Calculated properties

| compound | symmetry | system | method | remark | result |
|---|---|---|---|---|---|
| monoclinic As$_2$Se$_3$ | P2$_1$/c | P replacing Se (P$_{\mathrm{Se}}$), on the 4e site with 2 As neighbours at a mean 2.41 Å | DD-RSH-CAM | - | nearest-neighbour distance d$_{NN}$ of P (neighbour: Se), charge +1 2.27 Å; distance of the P atom from the lattice site, charge +1 0.36 Å; nearest-neighbour distance d$_{NN}$ of P (neighbour: As), charge -1 2.29 Å; distance of the P atom from the lattice site, charge -1 0.40 Å |
| wurtzite CdSe | P63mc | P on Cd's site | DD-RSH-CAM | - | nearest-neighbour distance d$_{NN}$ of P (neighbour: Se), charge +3 2.23 Å; distance of the P atom from the lattice site, charge +3 0.01 Å; nearest-neighbour distance d$_{NN}$ of P (neighbour: Se), charge +1 2.30 Å; distance of the P atom from the lattice site, charge +1 1.61 Å; nearest-neighbour distance d$_{NN}$ of P (neighbour: Se), charge 0 2.45 Å; distance of the P atom from the lattice site, charge 0 0.63 Å |
| cristobalite-like GeSe$_2$ | I$\bar{4}$2d | P interstitial defect (P$_{\mathrm{i}}$) | DD-RSH-CAM | this charge state isn't settled | nearest-neighbour distance d$_{NN}$ of P (neighbour: Se), charge -2 2.19 Å; nearest-neighbour distance d$_{NN}$ of P (neighbour: Se), charge -3 2.22 Å |